Computed values

* amorphous gallium zinc oxide with an atomic Ga:Zn ratio of 1:1, Zn atom (bonded to 4 O at 1.92 to 2.08 Å), undefected host, quenched structure no. 6: HSE06 on r2SCAN geometries (remark: such values missed their lab check; a learned potential made the glass) nuclear quadrupole coupling constant C_Q of ⁶⁷Zn -15.8 MHz
* amorphous Ga-Zn oxide (Ga:Zn = 1:5), Zn atom (bonded to 5 O; 3.99 Å from the defect) at an O vacancy holding one H (charge +1; as H on metal; the missing O was bonded to 1 Ga and 2 Zn; nearest metals Zn at 1.7 Å, Zn at 1.9 Å, Ga at 2.4 Å, Zn at 2.8 Å and Zn at 2.8 Å): HSE06 on r2SCAN geometries (remark: such values missed their lab check; a learned potential made the glass) nuclear quadrupole coupling constant C_Q of ⁶⁷Zn -23.5 MHz
* amorphous indium zinc oxide with an atomic In:Zn ratio of 1:3, Zn atom (bonded to 4 O; 2.99 Å from the defect) at interstitial H (charge -1; as H on metal; nearest metals Zn at 1.7 Å, Zn at 1.8 Å, Zn at 2.4 Å, Zn at 3.0 Å and Zn at 3.3 Å): LAK on r2SCAN geometries (remark: such values missed their lab check; a learned potential made the glass; it may ionize in a larger cell; usually not the lowest form at this charge) nuclear quadrupole coupling constant C_Q of ⁶⁷Zn -23.3 MHz
* amorphous indium zinc oxide with an atomic In:Zn ratio of 1:5, Zn atom (bonded to 3 O and 1 H; to 5 O without the defect; 1.76 Å from the defect) at an O vacancy holding one H (charge -1; as H on metal; the missing O was bonded to 1 In and 3 Zn; nearest metals Zn at 1.8 Å, Zn at 2.0 Å, Zn at 2.2 Å, In at 2.7 Å and Zn at 3.0 Å): HSE06 on r2SCAN geometries (remark: such values missed their lab check; a learned potential made the glass; it may ionize in a larger cell; metals trap two of the electrons, and in HSE06 such forms are almost never as stable as charge +1; includes a lasting rearrangement of the glass) nuclear quadrupole coupling constant C_Q of ⁶⁷Zn -28.5 MHz
* amorphous indium gallium zinc oxide with an atomic ratio of In:Ga:Zn = 1:1:2, Zn atom (neighbours O at 1.93, 1.94 and 2.18 Å; H at 1.61 Å; nearest metal Ga at 2.93 Å; 1.61 Å from the defect) at two interstitial H from a split H2 (charge 0; as one H on metal and a hydroxyl; the metals nearest to either H are Zn at 1.6 Å, Zn at 2.5 Å, In at 2.6 Å, In at 2.6 Å and In at 2.8 Å): DFT (r2SCAN) (remark: such values missed their lab check; a learned potential made the glass) nuclear quadrupole coupling constant C_Q of ⁶⁷Zn 28.9 MHz, quadrupolar asymmetry 0.24
* amorphous indium gallium zinc oxide with an atomic ratio of In:Ga:Zn = 1:3:6, Zn atom (bonded to 4 O at 1.90 to 2.02 Å), undefected host, quenched structure no. 8: DFT (r2SCAN) (remark: such values missed their lab check; a learned potential made the glass) nuclear quadrupole coupling constant C_Q of ⁶⁷Zn 14.7 MHz, quadrupolar asymmetry 0.38
* amorphous Ga-Zn oxide (Ga:Zn = 1:2), Zn atom (bonded to 4 O; 3.38 Å from the defect) at an O vacancy holding two H (charge +2; as one H on metal and a hydroxyl; the missing O was bonded to 1 Ga and 3 Zn; nearest metals Ga at 1.7 Å, Zn at 2.1 Å, Zn at 2.3 Å, Zn at 2.9 Å and Ga at 3.4 Å): HSE06 on r2SCAN geometries (remark: such values missed their lab check; a learned potential made the glass) nuclear quadrupole coupling constant C_Q of ⁶⁷Zn 21.2 MHz
* amorphous In-Zn oxide (In:Zn = 1:1), Zn atom (bonded to 4 O; 3.90 Å from the defect) at an O vacancy holding two H (charge 0; as two H on metals; the missing O was bonded to 3 In; nearest metals In at 1.9 Å, In at 2.3 Å, In at 2.4 Å, Zn at 3.2 Å and Zn at 3.3 Å): LAK on r2SCAN geometries (remark: such values missed their lab check; a learned potential made the glass; includes a lasting rearrangement of the glass) nuclear quadrupole coupling constant C_Q of ⁶⁷Zn 36.1 MHz
* amorphous In-Ga-Zn oxide (In:Ga:Zn = 2:1:3), Zn atom (with a share of the trapped electrons; neighbours O at 1.92, 2.03 and 2.11 Å; nearest metal In at 2.49 Å; 4.28 Å from the defect) at interstitial H (charge -1; as a hydroxyl; nearest metals In at 2.3 Å, In at 2.5 Å, Zn at 2.5 Å, Zn at 2.6 Å and Zn at 2.7 Å): HSE06 on r2SCAN geometries (remark: such values missed their lab check; a learned potential made the glass; metals trap two of the electrons, and in HSE06 such forms are almost never as stable as charge +1) nuclear quadrupole coupling constant C_Q of ⁶⁷Zn -27.1 MHz, quadrupolar asymmetry 0.43
* amorphous In-Ga-Zn oxide (In:Ga:Zn = 4:2:3), Zn atom (with a share of the trapped electrons; neighbours O at 1.86, 2.00 and 2.21 Å; nearest metal In at 2.60 Å; 1.64 Å from the defect) at an O vacancy with one H 3.7 Å away (charge -1; as H on metal; the missing O was bonded to 1 In, 1 Ga and 2 Zn; the metals nearest to the vacant site are Zn at 1.6 Å, In at 2.0 Å, In at 2.2 Å, Zn at 2.3 Å and Ga at 3.0 Å): DFT (r2SCAN) (remark: such values missed their lab check; a learned potential made the glass; it may ionize in a larger cell; metals trap two of the electrons, and in HSE06 such forms are almost never as stable as charge +1; the sign means little, as η is near 1) nuclear quadrupole coupling constant C_Q of ⁶⁷Zn -26.4 MHz, quadrupolar asymmetry 0.88
* non-crystalline InGaZnO₄ formed by cooling at 270 kelvin per picosecond, Zn atom (bonded to 3 O; 3.97 Å from the defect) at an O vacancy with one H 4.0 Å away (charge +1; as H on metal; the missing O was bonded to 1 In and 2 Zn; the metals nearest to the vacant site are Zn at 1.8 Å, In at 2.2 Å, Zn at 2.3 Å, In at 2.8 Å and Ga at 3.1 Å): HSE06 on r2SCAN geometries (remark: such values missed their lab check; a learned potential made the glass; includes a lasting rearrangement of the glass) nuclear quadrupole coupling constant C_Q of ⁶⁷Zn 38.7 MHz
* amorphous In-Ga-Zn oxide (In:Ga:Zn = 1:1:4), Zn atom (neighbours O at 1.94, 2.00, 2.09 and 2.20 Å; H at 1.81 Å; nearest metal Zn at 2.82 Å; 1.81 Å from the defect) at interstitial H (charge -1; as H on metal; nearest metals Zn at 1.8 Å, Ga at 1.8 Å, Zn at 2.2 Å, Zn at 2.5 Å and Zn at 2.7 Å): LAK on r2SCAN geometries (remark: such values missed their lab check; a learned potential made the glass; usually not the lowest form at this charge) nuclear quadrupole coupling constant C_Q of ⁶⁷Zn 25.7 MHz, quadrupolar asymmetry 0.53